With PBEsol, we obtain for Sr5Ti4O13 (Ruddlesden-Popper) ((001) film at +2% biaxial strain, space group Cmc21, the ideal Ruddlesden-Popper cell's axes a ≤ b) (remark: the same calculation in PBEsol on the r2SCAN+rVV10 structure missed its lab check) a high-frequency dielectric constant along a of 5.46, a high-frequency relative permittivity ε∞ in the b direction of 5.46 and a c-axis electronic dielectric constant of 5.55.
Calculations on the gas-phase abstraction Ru(chd)(CO)3 + OH → Ru(cyclo[CH2CHCHCHCHCH])(CO)3 + H2O (chd: 1,3-cyclohexadiene) with PW6B95-D3(BJ)//ωB97X-D3(BJ) (remark: the same calculation in ωB97M-V missed its lab check on transition metals' reaction enthalpies) yield a ΔHr(T = 298 K) of -131.5 kJ/mol.
Calculations on [Mg(C6H5O7)(H2O)3]− in water (octahedral, singlet, ligand bound by 1 alcohol OH and 2 carboxyl O, protonated at coordinated alcohol O; ligand, in any protonation state: citrate) with ωB97M-V/SMD//B3LYP-D4 with no outer waters yield an IAO charge on Mg of 1.65 e, an intrinsic atomic orbital charge on the citrate ligand of -2.80 e, a mean IAO charge of the aqua ligands of 0.05 e and a net atomic charge of the most positive H from IAO population analysis of 0.435 e.
With r2SCAN, we obtain for a Ga atom (neighbours O at 1.89, 1.93, 1.94, 1.97 and 2.22 Å; nearest metal In at 2.99 Å; 2.28 Å from the defect) at interstitial H (charge +1; as a hydroxyl; nearest metals Ga at 2.3 Å, In at 2.5 Å, In at 2.5 Å, Ga at 2.7 Å and Ga at 2.9 Å) in amorphous indium gallium oxide with an atomic In:Ga ratio of 1:2 (remark: not checked against measurements; a learned potential made the glass; without the cell's charged background, about 0.2 eV higher per unit of positive charge; with the core hole its sign may differ) an initial-state Ga 1s core-level shift (CLS) from the mean Ga binding energy in the defect-free film of 0.44 eV and an initial-state contribution to the Ga 1s binding energy shift, referenced to the same atom with no defect present of 0.58 eV.
With HISS, we obtain for the point defect Au_{Si} in α-quartz silica (total magnetic moment 1 μB for q = -2 and 0 μB for q = -3, metastable configuration at q = -2) (remark: an unsure charge correction; one vibration describes it poorly; such barriers missed their lab check, and real ones can be far lower) a classical thermal barrier for electron capture from the 1D configuration-coordinate model, starting charge state -2 of 0.01 eV and a Marcus barrier height for electron trapping at the defect with charge -2 of 0.00 eV.
Calculations on a-In2O3 with interstitial H (180-atom supercell, sample 4) with HSE06 (relaxed in HSE06) (remark: a learned potential made the glass; not checked against measurements; the RPA puts such levels lower in energy) yield a level depth EC − ε(+1/-1) with each charge at its own most stable site (charge -1 limited to the hydride form) of -1.14 eV and a depth of the thermodynamic transition level ε(+1/-1) below the CBM, using the most stable site for each charge of -0.82 eV.
Calculations on a regular Si-Si bond with added Cl (charge -1; 1.1 Å into the Si from the interface; nearest its centre are Si at 0.6 Å, O at 1.0 Å and O at 1.7 Å) in a stack of SiO2 on (001) silicon (model 2) with PBEsol on HSE06 geometries (remark: atoms' shifts narrowly missed their lab check; one small model of the interface; the passivant doesn't stay bonded at the defect) yield an initial-state Si 2p binding energy shift due to the defect, for a single atom 3.2 Å from the defect centre of -0.31 eV, an initial-state Si 2p binding energy shift due to the defect, for a single atom 3.5 Å from the defect centre of -0.29 eV, an initial-state O 1s binding energy shift due to the defect, for a single atom 3.9 Å from the defect centre of -0.32 eV, a defect-induced O 1s core-level binding energy shift (initial-state approximation, mean of 2 atoms at 4.4 Å from the defect centre) of -0.49 eV, an initial-state Si 2p binding energy shift due to the defect, for a single atom 4.4 Å from the defect centre of -0.28 eV and an initial-state Si 2p binding energy shift due to the defect, for a single atom 4.5 Å from the defect centre of -0.47 eV.
Calculations on a substitutional fluorine impurity (F_O) in amorphous In-Ga-Zn-O of composition In:Ga:Zn = 1:2:1 (O site, pre-defect bonds 1.84/1.87 Å to Ga and 2.33 Å to Zn, EF = EC, vs. ½F2 and ½O2) with DD-PBE0 (remark: a learned potential made the glass; not checked against measurements; one site in one model; includes a lasting rearrangement of the glass) yield an E_f (q = -1) of -0.12 eV.
Calculations on the gas-phase reaction Ti(iBu)4 → TiH(iBu)3 + Me2C=CH2 with r²SCAN-D4//ωB97M-V (remark: not checked against measurements; the saddle lies below the separated products) yield a HTS − H_reactants at 298 K, single step of 110.1 kJ/mol.
With ωB97M-V/SMD//B3LYP-D4, we obtain for the fourth transition state in the aqueous cleavage of the Si-Ge bond of SiH(GeH3)2-GeH3 (a cluster model of SiGe) by HF2⁻ (3 further explicit waters, etchant at 1 mol/L, associative path; at this point: 2 H transfers) an IAO partial charge of the central Si of 0.91 e and a net atomic charge of the leaving Ge from IAO population analysis of -0.28 e.
With r²SCAN+rVV10, we obtain for the reaction O-H* + TiCl4 → O-TiCl3* + HCl (first ligand exchange) on anatase TiO2(001) with a terminal hydroxyl coverage of 4.7 OH/nm² (1.28 nm² supercell) (remark: this method missed its lab check on barriers; other bonds change too) a TS energy vs. separated reactants of -0.59 eV and an energy barrier of the reverse surface reaction, from adsorbed products of 0.03 eV.
With r²SCAN+rVV10, we obtain for (2,4-dimethylpentadienyl)(ethylcyclopentadienyl)ruthenium adsorbed on AlN(0001) with a mixed 3:1 NH2:NH3 termination, one group on every top Al atom (surface cell area 1.00 nm²) (remark: crowded by its periodic images; the polar slab has an unscreened field) a Δμ per cell on adsorption (positive for positive end outward) of 0.12 e Å, a ZPE correction to E_ads of 0.01 eV and a harmonic ΔS of adsorption at 250 °C and 1 bar of -188 J/(mol K).
With LDA, we obtain for polar orthorhombic HfO2 (space group 29) with cation-site Ca at 3.12% and compensating O vacancies on 1.56% of the O sublattice (0 GPa, one Hf31CaO63 quasirandom supercell, lowest of the unconstrained ferroelectric switching paths found, 32 formula units) (remark: not checked against measurements) a polarization reversal barrier of 54.8 meV per formula unit.
Calculations on a Zn atom (bonded to 4 O; 3.29 Å from the defect) at an O vacancy (charge 0; the missing O was bonded to 1 In and 2 Ga; nearest metals Ga at 1.5 Å, In at 1.7 Å, Ga at 2.9 Å, In at 3.0 Å and Zn at 3.2 Å) in amorphous In-Ga-Zn-O (In:Ga:Zn = 4:2:3) with r2SCAN (remark: not checked against measurements; a learned potential made the glass; with the core hole its sign may differ) yield an initial-state Zn 1s core-level shift (CLS) from the mean Zn binding energy in the defect-free film of 0.02 eV and an initial-state contribution to the Zn 1s binding energy shift, referenced to the same atom with no defect present of -0.17 eV.
With ωB97M-V//ωB97X-D3(BJ), we obtain for the pre-reaction complex of the gas-phase silylation InCl3 + SiH2Cl2 → In(SiHCl2)Cl2 + HCl (multiplicity: singlet) (remark: not checked against measurements) a 298 K enthalpy referenced to the isolated reactants of -37.1 kJ/mol.
Calculations on the gas-phase electron–WOCl collision process yielding the WO⁺ fragment ion, a neutral Cl atom and 2 free electrons with PBE0-D3(BJ)//ωB97X-D3(BJ) (remark: not checked against measurements) yield a thermochemical threshold Eth(0 K) of 12.45 eV.
Calculations on the polar dissociation of an isolated GaClI molecule to GaCl⁺ and I⁻ by electron impact with PBE0-D3(BJ)//ωB97X-D3(BJ) (remark: not checked against measurements) yield a thermochemical threshold Eth(0 K) of 7.88 eV.
Calculations on AlMe3 adsorbed on bare β-Mo2N(001) (molecular adsorption, coverage 0.69 nm⁻²) with rev-vdW-DF2 (remark: the surface is metastable, as it has a lower form) yield a closest bonding distance of adsorbate Al to surface Mo of 2.59 angstrom.
With r2SCAN, we obtain for an O vacancy capturing one H in amorphous In-Ga-O (In:Ga = 1:5) (q = +1, d(H–Ga) = 1.72 Å, 1.87 Å, d_min(H···O) = 2.62 Å) (remark: a learned potential made the glass; this method's wavenumbers just missed their lab check) a highest harmonic vibrational frequency of H of 1400 1/cm and a Bader charge of H of -0.50 e.
Calculations on a two-atom system of uncharged H and W in free space (lowest electronic state found, interaction energy divided by the bare nuclear Coulomb repulsion) with scalar-relativistic r²SCAN (remark: not checked against measurements) yield a φ(r = 0.3 Å) of 0.140, a φ(r = 0.35 Å) of 0.112 and a φ(r = 0.4 Å) of 0.0913.
With r²SCAN on r²SCAN+rVV10 geometries, we obtain for N in place of O at the 180° domain wall on (010) in polar orthorhombic (Pca21) Hf0.5Zr0.5O2 (with the tetragonal pattern reversed and the polar layers in register, which is locally Pbca, cations ordered in planes that alternate along c, at +1% biaxial strain across the polar axis, charge -1, defect at (0.25, 0.25, 0.25) of the non-polar parent's cell, 4-fold O site, one defect per 53 Å² of wall, wall moving with oxygen crossing the cation plane) (remark: not checked against measurements) a domain-wall motion barrier without the defect, for the same wall area of 0.820 eV.
With ωB97M-V//r²SCAN+rVV10, we obtain for H2O adsorbed on a full inhibitor layer of (dimethylamino)trimethylsilane (bound by SiMe3(NMe2) + H* → SiC3H9* + C2H7N; 2.7 per nm²) on amorphous MoO3 with 4.1 OH per nm² (a model of molybdenum's native oxide) (1.46 nm² cell) (remark: r2SCAN+rVV10 missed its lab check on layers' densities and losses; one patch of a glass that a learned potential made) a molecular adsorption energy (negative if bound) of -0.40 eV.
Calculations on an O atom (neighbours Ga at 1.85 Å (which has 4 O), Zn at 2.01 Å (4 O), Ga at 2.09 Å (5 O), Zn at 2.21 Å (5 O); 3.75 Å from the defect) at an O vacancy (charge 0; the missing O was bonded to 2 In and 1 Zn; nearest metals In at 1.8 Å, In at 1.8 Å, Zn at 2.9 Å, Zn at 3.4 Å and Ga at 3.6 Å) in amorphous InGaZnO4 with LAK ΔSCF on r²SCAN geometries (remark: not checked against measurements; a learned potential made the glass) yield an O 1s core-level binding energy shift relative to the O average in the defect-free film of 0.09 eV.
With r²SCAN+rVV10, we obtain for a zero-bias junction of w-Al0.67Sc0.33N(0001) with Si-terminated NiSi2(111) on both sides (8 cation planes thick, ordered alloy with zigzag chains of the rarer cation, fluorite-type NiSi2 strained to fit the film, abrupt single-domain model, polarized from bottom to top, with one N vacancy in the outermost layer at the bottom interface, one per 83 Å², neutral cell, planes counted from the interface that the polarization points away from) (remark: not checked against measurements) a layer-resolved density of states at EF for cation layer 1 of 0.017 per eV per cation, a layer-resolved density of states at EF for cation layer 2 of 0.0016 per eV per cation, a layer-resolved density of states at EF for cation layer 3 of 0.00018 per eV per cation, a layer-resolved density of states at EF for cation layer 4 of 3.5e-05 per eV per cation, a layer-resolved density of states at EF for cation layer 5 of 8.2e-05 per eV per cation and a layer-resolved density of states at EF for cation layer 6 of 0.00036 per eV per cation.
Calculations on gaseous V(OiPr) (name: isopropoxovanadium) with ωB97M-V//ωB97X-D3(BJ) yield a V-centred 4s character of the orbital holding the additional electron in the structurally relaxed anion of 78 %, an excess-electron MO fraction outside the free atoms' occupied AO shells (optimized anion) of 18 % and a root-mean-square orbital radius r_rms of the excess electron (relaxed anion) of 2.6 angstrom.
With LDA, we obtain for wurtzite GaN with 33.3% Y on the cation sublattice (single-domain (0001) epitaxial film, 0% biaxial strain, alloy modeled by one Ga32Y16N48 SQS) (remark: not checked against measurements) an elastic stiffness C11 of 238 GPa, an elastic stiffness C12 of 132 GPa, an elastic stiffness C13 of 123 GPa, an elastic stiffness C33 of 214 GPa and an elastic stiffness C44 of 61 GPa.
With optB88-vdW//rev-vdW-DF2, we obtain for SiBr2Cl2 adsorbed on Mo/Si-terminated tetragonal MoSi2(110) (remark: the same calculation in rev-vdW-DF2 missed its lab check on binding energies) a harmonic ΔG_ads at 200 °C, 10 Pa of -1.01 eV, a harmonic ΔG_ads at 300 °C, 10 Pa of -0.75 eV and a harmonic ΔG_ads at 400 °C, 10 Pa of -0.50 eV.
Calculations on the aqueous cleavage of the Si-N bond of Si(NH2)3-N(CH3)2 (a cluster model of SiCN) by water (helped by H3PO4) (3 further explicit waters, etchant at 1 mol/L, associative path) with PBE0-D3(BJ)/SMD//B3LYP-D4 (remark: this method missed its lab check; probably overstates the barrier, as another protonated group would leave first; ωB97M-V's Si-N barriers are far below those from measured etch rates) yield an effective activation Gibbs energy at 25 °C (maximum rise above the lowest preceding minimum, reactants and off-path minima included) of 81.2 kJ/mol and a log10 of the per-bond transition state theory rate in s⁻¹ at 25 °C in 1 M etchant of -1.4.
Calculations on the O_{N}-Va_{N} complex in beta-silicon nitride (space group P63/m) (charge -1, spin 1/2, on the N site with 3 Si at a mean 1.73 Å and the N site with 3 Si at a mean 1.74 Å, about Cs symmetry, nucleus: Si with 3 N at 1.73 to 1.78 Å and 1 Si at 2.33 Å, 2.33 Å from the atom with the most spin, mean of 2 alike) with DD-PBE0 on HSE06 geometries yield an integrated spin magnetization in the atom's Voronoi volume of 0.040 electrons.
With LAK on r²SCAN geometries, we obtain for a Zn atom (bonded to 4 O; 3.99 Å from the defect) at interstitial H (charge -1; as H on metal; nearest metals Zn at 1.6 Å, Zn at 1.8 Å, In at 2.9 Å, Zn at 3.0 Å and In at 3.3 Å) in amorphous In-Ga-Zn-O (In:Ga:Zn = 1:1:4) (remark: such values missed their lab check; a learned potential made the glass; usually not the lowest form at this charge) a ⁶⁷Zn C_Q of 23.0 MHz.
Calculations on a Ga atom (bonded to 4 O; 3.52 Å from the defect) at interstitial H (charge -1; as H on metal; nearest metals Ga at 1.5 Å, Zn at 2.2 Å, Zn at 2.3 Å, Zn at 2.9 Å and Zn at 3.4 Å) in amorphous gallium zinc oxide with an atomic Ga:Zn ratio of 1:2 with r2SCAN (remark: such values missed their lab check; a learned potential made the glass; usually not the lowest form at this charge) yield a ⁷¹Ga NMR quadrupolar coupling parameter C_Q of -14.8 MHz and an electric-field-gradient (EFG) asymmetry η of 0.65.
With transition-state theory on r²SCAN+rVV10 (no better than guessing on published processes), we obtain for the initial uptake of bis(cyclopentadienyl)dimethylhafnium after the inhibitor (dimethylamino)trimethylsilane (100 Pa; a layer with a one-molecule gap in each cell wherever it stays) on pristine W(110) compared to a-SiO2 with a surface OH density of 4.1 per nm² (precursor pressure of 10 Pa) (remark: this method missed its lab check on sticking probabilities; first steps on ideal surfaces, not a film's selectivity; one patch of a glass that a learned potential made; the slab has a lower form; this approach missed its lab check on selectivity; uptake on SiO2 is rough; uptake on W(110) may be too high) a decadic logarithm of the uptake rate ratio r(W(110))/r(SiO2) at 150 °C of 9.7 and a decadic logarithm of the uptake rate ratio r(W(110))/r(SiO2) at 250 °C of 9.1.